Relaxed structures from a DFT study of interstitial Ni in GaAlSb2 (P-4m2)

They can include metastable forms and reference structures, such as a clean host or a free molecule. Learned potentials proposed many of the starting structures, and made any amorphous part.

A periodic cell (Al12Ga12NiSb24, charge +2), relaxed in r2SCAN+rVV10 with forces of up to 0.20 eV/Å left:
49
Lattice="-4.3383 -8.6766 -6.1288 4.3383 -8.6766 6.1288 -8.6766 4.3383 6.1288" pbc="T T T"
Al -2.213 -10.841 -3.067
Al -6.503 -6.52 -3.078
Al -2.196 -6.543 -3.047
Sb -2.189 -13.044 -1.567
Sb -6.549 -8.694 -1.524
Sb -2.233 -8.702 -1.463
Sb -6.537 -4.379 -1.506
Sb -2.171 -4.377 -1.51
Ga -0.062 -13.048 -0.015
Ga -4.425 -8.7 0.02
Ga -0.035 -8.71 0.01
Ga -0.003 -4.362 -0.001
Ga -8.704 -4.344 -0.002
Ga -4.358 -4.348 -0.047
Sb -0.001 -15.219 1.519
Sb 0.024 -10.882 1.53
Sb -8.744 -6.524 1.503
Sb 0.004 -6.534 1.522
Sb -4.356 -2.214 1.546
Sb -0.017 -2.186 1.512
Sb -4.276 -10.93 1.554
Sb -4.307 -6.496 1.586
Sb -8.69 -2.23 1.577
Ni -5.453 -8.708 2.432
Al -6.524 -10.865 2.955
Al -6.562 -6.553 2.988
Al -2.175 -2.187 3.047
Al -2.113 -10.883 3.096
Al -2.123 -6.544 3.094
Al -6.515 -2.235 3.08
Sb -6.519 -12.984 4.604
Sb -2.15 -8.713 4.633
Sb 2.157 -8.71 4.608
Sb -6.551 -4.433 4.622
Sb -2.202 -4.35 4.598
Sb -6.53 -0.03 4.598
Sb -6.459 -8.723 4.704
Ga 0.01 -8.708 6.139
Ga -4.37 -4.402 6.106
Ga -0.025 -4.404 6.057
Ga -4.379 -0.022 6.111
Ga -4.274 -8.727 6.193
Sb -4.374 -2.214 7.608
Sb -4.328 -6.528 7.678
Sb -0.001 -6.523 7.667
Al -6.497 -6.549 9.199
Al -2.163 -6.509 9.197
Al -6.51 -2.222 9.174
Ga -4.35 -4.358 12.234

A periodic cell (Al12Ga12NiSb24, charge +2, atomic moments summing to 1.3 μB), relaxed in r2SCAN+rVV10 with forces of up to 0.14 eV/Å left:
49
Lattice="-4.3383 -8.6766 -6.1288 4.3383 -8.6766 6.1288 -8.6766 4.3383 6.1288" pbc="T T T"
Al -2.226 -10.85 -3.106
Al -6.474 -6.518 -3.046
Sb -2.184 -4.331 -1.557
Sb -2.11 -13.025 -1.504
Sb -6.534 -8.692 -1.516
Sb -2.21 -8.694 -1.546
Sb -6.514 -4.342 -1.529
Ga -4.362 -8.689 -0.02
Ga -8.678 -4.361 -0.011
Ga -12.942 -4.344 0.01
Ga -4.34 -4.333 -0.039
Sb 0.012 -15.198 1.522
Sb -4.355 -10.896 1.471
Sb -0.041 -10.823 1.481
Sb -8.708 -6.529 1.519
Sb -4.372 -6.505 1.487
Sb -0.058 -6.504 1.453
Sb -8.69 -2.18 1.488
Sb -0.035 -2.199 1.492
Sb -4.338 -2.137 1.459
Al -6.529 -10.87 3.028
Al -2.203 -10.875 3.031
Al 2.108 -10.851 3.013
Al -6.53 -6.504 3.034
Al -2.207 -6.494 3.018
Al 2.072 -6.512 3.006
Al -10.838 -2.177 3.046
Al -6.515 -2.156 3.001
Al -2.2 -2.14 3.03
Sb -2.229 -8.669 4.543
Sb -6.478 -13.031 4.572
Sb -6.501 -8.686 4.555
Sb 2.249 -8.68 4.613
Sb -6.54 -4.322 4.553
Sb -2.26 -4.325 4.557
Sb -6.513 -0.005 4.559
Ni 1.067 -6.52 5.352
Ga -0.066 -8.659 6.039
Ga -0.09 -4.373 6.039
Ga -8.613 -8.697 6.14
Ga -4.37 -8.694 6.099
Ga -8.708 -4.335 6.062
Ga -4.412 -4.321 6.104
Ga -8.688 0.005 6.062
Ga -4.378 0.002 6.112
Sb -4.394 -6.501 7.601
Sb 0.012 -6.513 7.7
Sb -4.385 -2.167 7.657
Al -2.251 -6.514 9.148

A periodic cell (Al12Ga12NiSb24, charge +1, atomic moments summing to 0.7 μB), relaxed in r2SCAN+rVV10 with forces of up to 0.11 eV/Å left:
49
Lattice="-4.3383 -8.6766 -6.1288 4.3383 -8.6766 6.1288 -8.6766 4.3383 6.1288" pbc="T T T"
Al -2.195 -10.856 -3.089
Al -6.562 -6.521 -3.103
Al -2.238 -6.531 -3.087
Sb -2.198 -13.03 -1.551
Sb -6.534 -8.681 -1.537
Sb -2.187 -8.698 -1.542
Sb -6.459 -4.38 -1.49
Sb -2.159 -4.372 -1.531
Ga -8.73 -4.354 -0.068
Ga -0.06 -13.016 0.002
Ga -4.36 -8.698 -0.037
Ga -0.041 -8.71 0.009
Ga -4.289 -4.366 0.028
Ga -0.006 -4.375 0.004
Ga -0.032 -0.034 -0.011
Sb -0.051 -15.204 1.497
Sb -4.388 -10.869 1.485
Sb -4.383 -6.555 1.513
Sb -8.698 -6.494 1.503
Sb -0.028 -6.545 1.528
Sb -4.347 -2.2 1.537
Sb -0.029 -2.197 1.513
Sb -0.072 -10.87 1.563
Sb -8.676 -2.2 1.583
Al -6.535 -10.861 3.048
Al -2.221 -6.544 3.025
Al -2.268 -10.869 3.067
Al 2.132 -10.884 3.056
Al -6.543 -6.509 3.054
Al 2.15 -6.531 3.053
Al -6.49 -2.205 3.101
Al -2.184 -2.195 3.068
Sb -6.567 -13.04 4.569
Sb -6.593 -8.686 4.577
Sb -2.135 -8.683 4.645
Sb 2.16 -8.705 4.585
Sb -6.54 -4.38 4.632
Sb -2.212 -4.386 4.592
Sb -6.516 -0.022 4.616
Ni -3.315 -10.875 5.348
Ga -4.41 -8.709 6.055
Ga -4.362 -4.389 6.131
Ga -0.032 -4.356 6.083
Ga -4.349 -0.01 6.123
Ga 0.038 -8.705 6.157
Sb -4.372 -6.583 7.643
Sb -0.044 -6.504 7.635
Sb -4.363 -2.196 7.639
Al -2.204 -6.554 9.18

A periodic cell (Al12Ga12NiSb24, charge +1, atomic moments summing to 0.7 μB), relaxed in r2SCAN+rVV10 with forces of up to 0.14 eV/Å left:
49
Lattice="-4.3383 -8.6766 -6.1288 4.3383 -8.6766 6.1288 -8.6766 4.3383 6.1288" pbc="T T T"
Al -2.186 -10.858 -3.078
Al -6.507 -6.502 -3.084
Sb -2.201 -8.661 -1.56
Sb -2.18 -4.278 -1.56
Sb -2.209 -13.042 -1.54
Sb -6.516 -8.673 -1.547
Sb -6.523 -4.329 -1.549
Ga -0.043 -13.028 -0.025
Ga -4.353 -8.673 -0.023
Ga -0.044 -8.657 -0.037
Ga -12.979 -4.346 0.024
Ga -8.676 -4.33 -0.015
Ga -4.347 -4.325 -0.047
Ga -0.036 -4.319 -0.021
Sb 0.004 -15.175 1.518
Sb -4.357 -10.837 1.502
Sb -0.043 -10.837 1.468
Sb -8.704 -6.516 1.503
Sb -4.372 -6.491 1.482
Sb -0.075 -6.491 1.49
Sb -4.344 -2.166 1.485
Sb -0.025 -2.185 1.537
Sb -8.687 -2.143 1.5
Al -2.19 -10.846 3.029
Al -6.532 -6.486 3.025
Al 2.1 -6.512 3
Al -6.513 -2.151 3.02
Al -10.847 -2.13 3.047
Al -6.488 -10.829 3.081
Al -2.236 -6.463 3.053
Al -2.204 -2.172 3.062
Sb -2.2 -8.661 4.547
Sb -6.502 -13.011 4.601
Sb 2.207 -8.677 4.631
Sb -6.554 -8.639 4.584
Sb -6.551 -4.317 4.574
Sb -2.244 -4.323 4.65
Sb -6.548 -0.011 4.589
Ga -4.376 -8.68 6.051
Ga -0.053 -8.674 6.083
Ga -4.429 -4.323 6.146
Ga -0.032 -4.329 6.113
Ga -4.37 0.019 6.052
Sb 0.015 -6.508 7.619
Sb -4.28 -6.561 7.68
Sb -4.331 -2.082 7.702
Ni -5.38 -4.335 8.424
Al -6.532 -6.478 9.094
Al -2.112 -6.509 9.208

A periodic cell (Al12Ga12NiSb24), relaxed in r2SCAN+rVV10 with forces of up to 0.17 eV/Å left:
49
Lattice="-4.3383 -8.6766 -6.1288 4.3383 -8.6766 6.1288 -8.6766 4.3383 6.1288" pbc="T T T"
Al -6.521 -6.492 -3.088
Al -2.204 -6.501 -3.075
Al -2.158 -10.827 -3.028
Sb -2.216 -4.311 -1.558
Sb -2.191 -12.999 -1.51
Sb -2.179 -8.651 -1.516
Sb -6.508 -8.649 -1.53
Sb -6.517 -4.319 -1.548
Ga -0.022 -13.026 0.001
Ga -4.348 -8.664 0.01
Ga -8.65 -8.647 0.024
Ga -0.013 -8.65 0.005
Ga -8.656 -4.319 0.016
Ga -4.366 -4.314 -0.01
Ga -0.041 -4.284 -0.046
Ga -0.075 -0.057 -0.022
Sb -0.01 -15.225 1.482
Sb -4.38 -10.833 1.534
Sb -0.032 -10.838 1.507
Sb -8.689 -6.482 1.532
Sb -4.358 -6.48 1.509
Sb -0.011 -6.452 1.485
Sb -8.717 -2.122 1.5
Sb -4.402 -2.137 1.506
Sb -0.02 -2.183 1.613
Al -6.574 -10.817 3.045
Al -2.18 -6.466 3.039
Al -2.197 -10.818 3.059
Al 2.138 -10.812 3.052
Al -6.518 -6.465 3.065
Al 2.131 -6.467 3.059
Al -6.576 -2.112 3.052
Al -2.255 -2.138 3.066
Sb -6.478 -12.968 4.615
Sb -6.55 -8.65 4.581
Sb -2.201 -8.639 4.575
Sb 2.097 -8.643 4.582
Sb -6.538 -4.286 4.586
Sb -2.195 -4.308 4.589
Sb -6.465 0.043 4.615
Ni -7.714 2.24 5.283
Ga -4.377 -8.64 6.091
Ga -0.052 -8.635 6.125
Ga -4.367 -4.321 6.103
Ga -0.033 -4.318 6.135
Sb -4.38 -6.483 7.625
Sb -4.384 -2.162 7.637
Sb -0.047 -6.48 7.662
Al -2.231 -6.457 9.187

A periodic cell (Al12Ga12NiSb24, charge -1, atomic moments summing to 0.4 μB), relaxed in r2SCAN+rVV10 with forces of up to 0.11 eV/Å left:
49
Lattice="-4.3383 -8.6766 -6.1288 4.3383 -8.6766 6.1288 -8.6766 4.3383 6.1288" pbc="T T T"
Ni -5.519 -8.724 -3.914
Al -6.521 -6.631 -3.106
Sb -6.514 -4.444 -1.566
Sb -2.157 -13.081 -1.529
Sb -6.473 -8.735 -1.465
Sb -2.173 -8.731 -1.516
Sb -2.16 -4.38 -1.549
Ga -0.009 -8.739 0.008
Ga -8.671 -4.404 -0.013
Ga -4.342 -4.404 -0.035
Ga -0.046 -0.06 0.046
Ga -4.307 -8.736 0.061
Sb 0.041 -15.19 1.545
Sb -4.333 -10.923 1.546
Sb -0.014 -10.9 1.516
Sb -8.664 -6.554 1.526
Sb 0.006 -6.577 1.512
Sb -4.311 -6.536 1.532
Sb -4.343 -2.257 1.505
Sb 0.054 -2.279 1.542
Sb -8.661 -2.241 1.51
Al -2.163 -2.17 3.032
Al -6.514 -10.92 3.074
Al -2.166 -10.908 3.087
Al 2.16 -10.883 3.053
Al -10.81 -6.561 3.093
Al -6.487 -6.56 3.056
Al 2.163 -6.577 3.066
Al -2.146 -6.549 3.077
Al -10.809 -2.225 3.078
Al -6.498 -2.243 3.058
Sb -6.545 -13.073 4.639
Sb -6.473 -8.734 4.578
Sb -2.139 -8.726 4.601
Sb 2.154 -8.729 4.613
Sb -6.513 -4.403 4.611
Sb -2.168 -4.351 4.568
Sb -6.485 -0.065 4.577
Ga -8.647 -8.717 6.106
Ga -4.307 -8.735 6.13
Ga -4.325 -4.409 6.117
Ga -0.005 -4.382 6.111
Ga -8.662 -0.081 6.102
Ga 0.012 -8.733 6.173
Ga -4.34 -0.069 6.158
Sb -4.345 -6.563 7.649
Sb -0.034 -6.54 7.642
Sb -4.35 -2.26 7.656
Al -2.184 -6.55 9.204

A periodic cell (Al12Ga12NiSb24), relaxed in r2SCAN+rVV10:
49
Lattice="-4.3383 -8.6766 -6.1288 4.3383 -8.6766 6.1288 -8.6766 4.3383 6.1288" pbc="T T T"
Al -2.226 -10.861 -3.099
Al -6.496 -6.511 -3.056
Sb -2.205 -8.693 -1.564
Sb -2.182 -4.335 -1.566
Sb -2.13 -13.015 -1.536
Sb -6.52 -8.683 -1.535
Sb -6.508 -4.338 -1.539
Ga -4.355 -8.698 -0.012
Ga -8.68 -4.356 -0.017
Ga -12.974 -4.343 0.001
Ga -4.337 -4.328 -0.025
Sb -0.01 -15.19 1.505
Sb -4.349 -10.9 1.465
Sb -0.038 -10.829 1.48
Sb -8.713 -6.524 1.51
Sb -4.363 -6.509 1.486
Sb -0.035 -6.512 1.475
Sb -8.691 -2.177 1.485
Sb -0.035 -2.192 1.488
Sb -4.337 -2.134 1.46
Al -6.523 -10.864 3.021
Al -2.201 -10.862 3.036
Al 2.105 -10.841 3.031
Al -6.53 -6.509 3.033
Al -2.192 -6.502 3.034
Al 2.111 -6.509 3.046
Al -10.853 -2.176 3.04
Al -6.511 -2.159 3.012
Al -2.196 -2.154 3.038
Sb -6.499 -13.025 4.57
Sb -6.512 -8.688 4.554
Sb -2.212 -8.677 4.553
Sb 2.232 -8.684 4.585
Sb -6.535 -4.331 4.552
Sb -2.234 -4.331 4.556
Sb -6.523 0 4.56
Ni 1.001 -6.519 5.314
Ga -8.645 -8.684 6.124
Ga -4.365 -8.684 6.098
Ga -0.037 -8.644 6.067
Ga -0.062 -4.387 6.069
Ga -8.708 -4.331 6.072
Ga -4.386 -4.325 6.106
Ga -8.691 -0.012 6.083
Ga -4.363 -0.008 6.109
Sb -4.4 -6.507 7.611
Sb -4.383 -2.168 7.639
Sb -0.015 -6.513 7.705
Al -2.245 -6.51 9.158

A periodic cell (Al12Ga12NiSb24, charge +1, atomic moments summing to 0.7 μB), relaxed in r2SCAN+rVV10 with forces of up to 0.11 eV/Å left:
49
Lattice="-4.3383 -8.6766 -6.1288 4.3383 -8.6766 6.1288 -8.6766 4.3383 6.1288" pbc="T T T"
Al -2.213 -10.864 -3.124
Al -6.48 -6.517 -3.05
Sb -2.205 -8.705 -1.558
Sb -2.181 -4.321 -1.563
Sb -2.131 -13.003 -1.504
Sb -6.531 -8.692 -1.522
Sb -6.508 -4.337 -1.535
Ga -4.356 -8.704 -0.02
Ga -8.678 -4.355 -0.021
Ga -12.959 -4.347 0.009
Ga -4.336 -4.322 -0.032
Sb 0.002 -15.192 1.516
Sb -4.37 -10.9 1.488
Sb -0.04 -10.825 1.484
Sb -8.7 -6.524 1.503
Sb -4.362 -6.509 1.482
Sb -0.042 -6.509 1.462
Sb -8.697 -2.177 1.488
Sb -0.038 -2.196 1.494
Sb -4.352 -2.132 1.479
Al -6.544 -10.863 3.03
Al -2.204 -10.87 3.028
Al 2.121 -10.836 3.001
Al -6.525 -6.509 3.027
Al -2.194 -6.498 3.018
Al 2.077 -6.507 3.046
Al -10.848 -2.176 3.046
Al -6.526 -2.161 3.016
Al -2.2 -2.146 3.033
Sb -2.22 -8.678 4.54
Sb -6.494 -13.024 4.574
Sb -6.51 -8.684 4.558
Sb 2.228 -8.696 4.616
Sb -6.533 -4.333 4.555
Sb -2.247 -4.328 4.551
Sb -6.517 -0.001 4.561
Ni 1.031 -6.518 5.354
Ga -0.045 -8.671 6.034
Ga -0.068 -4.356 6.035
Ga -8.629 -8.685 6.134
Ga -4.363 -8.69 6.091
Ga -8.703 -4.338 6.063
Ga -4.392 -4.32 6.105
Ga -8.686 0.002 6.07
Ga -4.37 -0.012 6.113
Sb -4.382 -6.507 7.6
Sb 0.007 -6.512 7.696
Sb -4.407 -2.171 7.663
Al -2.234 -6.509 9.149

A periodic cell (Al12Ga12NiSb24, charge +2), relaxed in r2SCAN+rVV10:
49
Lattice="-4.3383 -8.6766 -6.1288 4.3383 -8.6766 6.1288 -8.6766 4.3383 6.1288" pbc="T T T"
Al -6.568 -6.471 -3.08
Sb -6.533 -8.672 -1.579
Sb -2.191 -12.966 -1.535
Sb -2.118 -8.681 -1.492
Sb -2.213 -4.395 -1.524
Sb -6.596 -4.341 -1.457
Ga -4.384 -8.681 -0.059
Ga -0.038 -12.995 -0.02
Ga -0.038 -4.364 -0.032
Ga -8.789 -4.338 0.011
Ga -4.377 -4.346 -0.016
Sb -0.08 -15.172 1.494
Sb -4.343 -10.849 1.489
Sb -4.325 -6.521 1.499
Sb 0.002 -6.501 1.529
Sb -4.348 -2.171 1.504
Sb -0.052 -2.17 1.464
Sb -0.034 -10.873 1.554
Sb -8.632 -6.579 1.581
Sb -8.65 -2.102 1.586
Ni -9.741 -4.345 2.313
Al -6.512 -10.829 3.012
Al -10.89 -6.505 2.956
Al -2.172 -6.518 3.044
Al -10.904 -2.176 2.963
Al -2.189 -2.186 3.029
Al -2.213 -10.866 3.067
Al 2.149 -10.881 3.052
Al -6.449 -6.523 3.084
Al -6.465 -2.174 3.089
Sb -6.559 -13.004 4.574
Sb -6.553 -8.701 4.601
Sb -2.175 -8.687 4.59
Sb 2.138 -8.678 4.577
Sb -6.503 -4.35 4.618
Sb -2.192 -4.345 4.591
Sb -6.552 0.026 4.586
Ga -4.366 -8.667 6.042
Ga -4.371 -0.01 6.038
Ga -0.012 -8.679 6.103
Ga 4.295 -8.661 6.085
Ga -4.34 -4.345 6.115
Ga -0.021 -4.332 6.086
Ga -8.635 -4.353 6.16
Sb -4.37 -6.533 7.646
Sb -0.03 -6.5 7.619
Sb -4.352 -2.149 7.637
Al -2.19 -6.501 9.146
Al -6.509 -2.142 9.175

A periodic cell (Al12Ga12NiSb24), relaxed in r2SCAN+rVV10:
49
Lattice="-4.3383 -8.6766 -6.1288 4.3383 -8.6766 6.1288 -8.6766 4.3383 6.1288" pbc="T T T"
Ga -4.316 -8.692 -6.095
Al -6.521 -6.532 -3.03
Sb -2.171 -4.355 -1.554
Sb -2.172 -12.994 -1.535
Sb -6.496 -8.704 -1.523
Sb -2.159 -8.668 -1.523
Sb -6.537 -4.339 -1.513
Ga -4.335 -13.013 0.002
Ga -4.324 -8.677 0.001
Ga -0.005 -8.673 0.017
Ga -0.014 -4.358 -0.011
Ga -8.709 -4.343 0.021
Ga -4.34 -4.337 -0.021
Ni -10.88 -3.341 0.821
Sb -0.027 -15.114 1.519
Sb -4.325 -10.843 1.515
Sb 0.008 -10.832 1.54
Sb -8.669 -6.517 1.518
Sb -4.332 -6.502 1.51
Sb 0.018 -6.508 1.527
Sb -4.346 -2.177 1.512
Sb -0.003 -2.198 1.52
Sb -8.67 -2.102 1.501
Al -6.5 -10.831 3.041
Al -10.853 -2.19 3.046
Al -2.169 -10.849 3.073
Al -10.843 -6.483 3.052
Al -6.498 -6.532 3.06
Al -2.16 -6.509 3.055
Al -6.512 -2.228 3.072
Al -2.175 -2.191 3.06
Sb -6.508 -13.014 4.534
Sb -6.5 -8.691 4.604
Sb -2.14 -8.67 4.593
Sb 2.211 -8.66 4.617
Sb -6.513 -4.378 4.616
Sb -2.168 -4.35 4.604
Sb -6.516 -0.048 4.598
Ga 0.026 -8.672 6.132
Ga -8.676 -8.63 6.111
Ga -4.318 -8.621 6.101
Ga -4.334 -4.325 6.132
Ga -4.339 0.004 6.114
Sb -4.334 -2.154 7.641
Sb -4.33 -6.484 7.655
Sb 0.005 -6.506 7.658
Al -2.168 -6.561 9.205
Al -6.492 -6.498 9.207
Al -6.488 -2.155 9.202

A periodic cell (Al12Ga12NiSb24, charge -2), relaxed in r2SCAN+rVV10:
49
Lattice="-4.3383 -8.6766 -6.1288 4.3383 -8.6766 6.1288 -8.6766 4.3383 6.1288" pbc="T T T"
Al -2.277 -10.763 -3.204
Al -2.306 -6.594 -3.195
Al -6.602 -6.469 -3.071
Sb -2.209 -12.956 -1.628
Sb -6.538 -8.68 -1.571
Sb -2.213 -4.411 -1.613
Sb -2.178 -8.683 -1.499
Sb -6.542 -4.322 -1.507
Ga -0.094 -12.972 -0.053
Ga -0.086 -4.41 -0.056
Ga -4.372 -8.677 -0.013
Ga -0.037 -8.68 0.04
Ga -8.757 -4.312 -0.034
Ga -4.336 -4.341 -0.032
Ga -11.907 -4.345 0.82
Sb -0.166 -15.099 1.468
Sb -4.377 -10.857 1.482
Sb -0.015 -10.861 1.515
Sb -8.653 -6.546 1.514
Sb -4.359 -6.504 1.509
Sb 0.005 -6.505 1.526
Sb -0.137 -2.29 1.462
Sb -4.38 -2.159 1.477
Sb -8.686 -2.094 1.538
Ni -9.983 -4.337 2.085
Al -2.203 -10.857 3.036
Al -6.558 -10.835 2.987
Al -2.184 -6.51 3.038
Al -2.233 -2.202 3.044
Al -6.518 -2.145 3.047
Al 2.103 -10.793 3.136
Al 2.135 -6.583 3.139
Al -6.514 -6.515 3.07
Sb -6.527 -13.003 4.472
Sb -6.558 -8.699 4.579
Sb -2.171 -8.683 4.569
Sb -2.224 -4.354 4.603
Sb -6.561 -4.328 4.583
Sb -6.562 0.034 4.567
Sb 2.378 -8.692 4.719
Ga 0.084 -8.688 6.013
Ga -4.371 -8.668 6.068
Ga -4.395 -4.351 6.13
Ga -0.005 -4.353 6.083
Ga -4.392 -0.001 6.073
Sb -4.442 -6.529 7.629
Sb -0.06 -6.539 7.595
Sb -4.415 -2.157 7.619
Al -2.233 -6.501 9.105

A periodic cell (Al12Ga12NiSb24, charge -2, atomic moments summing to 1 μB), relaxed in r2SCAN+rVV10:
49
Lattice="-4.3383 -8.6766 -6.1288 4.3383 -8.6766 6.1288 -8.6766 4.3383 6.1288" pbc="T T T"
Al -2.257 -10.828 -3.131
Al -6.603 -6.489 -3.096
Al -2.269 -6.531 -3.123
Sb -2.182 -12.995 -1.587
Sb -6.545 -8.684 -1.598
Sb -2.165 -4.362 -1.586
Sb -2.214 -8.682 -1.51
Sb -6.526 -4.33 -1.549
Ga -8.725 -4.324 -0.06
Ga -4.327 -4.344 -0.054
Ga -0.03 -12.965 -0.042
Ga -4.411 -8.689 -0.011
Ga -0.058 -8.674 0.022
Ga -11.939 -4.343 0.841
Sb -0.106 -15.086 1.511
Sb -4.4 -10.869 1.494
Sb -0.025 -10.837 1.526
Sb -8.694 -6.532 1.493
Sb -4.384 -6.499 1.492
Sb -0.011 -6.516 1.531
Sb -0.096 -2.287 1.507
Sb -4.396 -2.164 1.454
Sb -8.714 -2.131 1.504
Ni -9.953 -4.343 2.157
Al -6.578 -10.846 3.011
Al -2.216 -10.847 3.026
Al -6.543 -6.489 3.043
Al -2.207 -6.508 3.022
Al -6.539 -2.169 3.023
Al -2.251 -2.191 3.029
Al 2.12 -10.76 3.125
Al 2.135 -6.599 3.129
Sb -6.542 -13.017 4.516
Sb -6.538 -8.676 4.545
Sb -2.172 -8.675 4.544
Sb -6.538 0.006 4.535
Sb -6.584 -4.326 4.572
Sb -2.241 -4.35 4.583
Sb 2.378 -8.682 4.745
Ga 0.068 -8.68 6.009
Ga -4.356 -8.662 6.068
Ga -4.419 -4.346 6.116
Ga -0.02 -4.347 6.076
Ga -8.693 -0.063 6.082
Ga -4.372 -0.019 6.076
Sb -4.436 -6.514 7.612
Sb -0.075 -6.528 7.588
Sb -4.417 -2.174 7.614
Al -2.245 -6.509 9.119

A periodic cell (Al12Ga12NiSb24, charge -1, atomic moments summing to 0.4 μB), relaxed in r2SCAN+rVV10:
49
Lattice="-4.3383 -8.6766 -6.1288 4.3383 -8.6766 6.1288 -8.6766 4.3383 6.1288" pbc="T T T"
Ga -4.347 -8.676 -6.102
Al -6.549 -6.497 -3.074
Sb -2.185 -12.972 -1.584
Sb -6.511 -8.683 -1.564
Sb -2.194 -4.39 -1.579
Sb -2.17 -8.68 -1.478
Sb -6.567 -4.337 -1.517
Ga -0.029 -13.006 -0.029
Ga -4.369 -8.688 0.025
Ga -0.002 -8.675 0.038
Ga -0.027 -4.351 -0.036
Ga -8.739 -4.34 0.026
Ga -4.359 -4.338 -0.038
Sb -0.053 -15.165 1.502
Sb -4.377 -10.884 1.513
Sb -0.021 -10.861 1.525
Sb -8.645 -6.567 1.521
Sb -4.358 -6.484 1.506
Sb 0.001 -6.487 1.522
Sb -4.354 -2.184 1.496
Sb -0.037 -2.197 1.494
Sb -8.663 -2.117 1.527
Ni -9.837 -4.349 2.211
Al -6.541 -10.859 3.049
Al -2.179 -6.499 3.037
Al -10.862 -6.445 3.006
Al -10.878 -2.241 3.011
Al -2.19 -2.181 3.043
Al -2.2 -10.856 3.053
Al 2.145 -10.856 3.072
Al -6.5 -6.504 3.077
Al 2.167 -6.503 3.065
Al -6.501 -2.168 3.063
Sb -6.544 -13.012 4.598
Sb -6.522 -8.686 4.583
Sb -2.157 -8.672 4.559
Sb 2.171 -8.678 4.59
Sb -6.541 -4.336 4.598
Sb -2.203 -4.344 4.591
Sb -6.534 0.016 4.562
Ga -4.332 -8.656 6.085
Ga 0.004 -8.678 6.119
Ga -4.376 -4.348 6.122
Ga -0.009 -4.344 6.086
Ga -4.357 -0.027 6.078
Sb -4.379 -6.508 7.63
Sb -0.036 -6.495 7.625
Sb -4.361 -2.182 7.622
Al -2.205 -6.487 9.162

A periodic cell (Al12Ga12NiSb24, charge +1, atomic moments summing to 0.7 μB), relaxed in r2SCAN+rVV10 with forces of up to 0.12 eV/Å left:
49
Lattice="-4.3383 -8.6766 -6.1288 4.3383 -8.6766 6.1288 -8.6766 4.3383 6.1288" pbc="T T T"
Al -6.529 -6.505 -3.061
Sb -2.2 -13 -1.531
Sb -6.469 -8.672 -1.521
Sb -2.154 -8.69 -1.477
Sb -6.449 -4.345 -1.51
Sb -2.123 -4.335 -1.49
Ga -4.348 -12.987 0.017
Ga -0.027 -13.032 -0.037
Ga -8.642 -8.67 -0.018
Ga -4.326 -8.686 0.038
Ga -4.293 -4.346 0.023
Ga -8.573 -4.348 0.059
Sb 0.011 -10.889 1.533
Sb -8.664 -6.537 1.542
Sb -4.32 -6.515 1.549
Sb 0.021 -6.51 1.532
Sb -4.309 -2.175 1.54
Sb 0.032 -2.128 1.522
Sb 0.049 -15.192 1.612
Sb -4.36 -10.847 1.584
Sb -8.631 -2.173 1.562
Al -2.159 -10.856 3.081
Al 2.177 -10.867 3.075
Al -6.554 -10.84 3.089
Al -10.83 -6.483 3.076
Al -6.505 -6.522 3.057
Al -2.143 -6.503 3.075
Al -10.776 -2.178 3.123
Al -6.465 -2.173 3.094
Al -2.137 -2.156 3.065
Sb -2.127 -8.676 4.607
Sb 2.158 -8.675 4.587
Sb -6.498 -4.362 4.622
Sb -2.153 -4.329 4.602
Sb -6.479 0.02 4.614
Sb -6.402 -13.031 4.665
Sb -6.429 -8.657 4.677
Ni -7.566 -10.851 5.398
Ga 0.019 -8.688 6.144
Ga -4.321 -4.337 6.117
Ga -8.631 0.015 6.148
Ga -4.248 -8.678 6.181
Ga -8.655 -4.358 6.15
Sb -0.001 -6.497 7.644
Sb -4.339 -2.163 7.637
Sb -4.332 -6.484 7.667
Al -2.17 -6.492 9.181
Al -6.49 -2.157 9.196
Ga -4.343 -4.327 12.205

A periodic cell (Al12Ga12NiSb24, charge +3, atomic moments summing to 0.7 μB), relaxed in r2SCAN+rVV10:
49
Lattice="-4.3383 -8.6766 -6.1288 4.3383 -8.6766 6.1288 -8.6766 4.3383 6.1288" pbc="T T T"
Ni -5.311 -8.678 -3.73
Al -6.541 -6.548 -3.127
Sb -2.169 -13.036 -1.495
Sb -2.112 -8.686 -1.479
Sb -6.492 -4.399 -1.518
Sb -2.17 -4.314 -1.512
Sb -6.408 -8.684 -1.428
Ga -4.336 -12.984 0.004
Ga -8.661 -4.355 0
Ga -4.335 -4.372 -0.005
Ga -4.237 -8.695 0.071
Sb -8.607 -6.523 1.525
Sb -8.633 -2.172 1.515
Sb -4.35 -2.169 1.495
Sb 0.091 -15.151 1.591
Sb -4.326 -10.874 1.591
Sb 0.015 -10.849 1.564
Sb -4.297 -6.503 1.563
Sb 0.036 -6.508 1.552
Sb 0.105 -2.206 1.577
Al -2.182 -2.138 2.994
Al -6.51 -10.852 3.099
Al -2.149 -10.863 3.087
Al -10.74 -6.514 3.106
Al -6.469 -6.524 3.084
Al -2.128 -6.479 3.072
Al -10.749 -2.182 3.11
Al -6.489 -2.191 3.06
Sb -6.489 -8.691 4.644
Sb -2.169 -8.668 4.612
Sb 2.146 -8.66 4.61
Sb -6.48 -4.346 4.619
Sb -2.137 -4.283 4.606
Sb -6.506 0.008 4.584
Sb -6.535 -13.014 4.69
Ga -4.317 -8.667 6.134
Ga -0.02 -8.665 6.118
Ga 4.268 -8.677 6.134
Ga -8.682 -8.635 6.1
Ga -8.626 -4.343 6.137
Ga -4.312 -4.333 6.108
Ga -8.68 -0.047 6.084
Ga -4.367 -0.009 6.107
Sb -0.041 -6.494 7.645
Sb -4.294 -2.177 7.646
Sb -4.323 -6.495 7.651
Al -6.481 -6.492 9.185
Al -2.19 -6.472 9.204
Al -6.461 -2.152 9.177
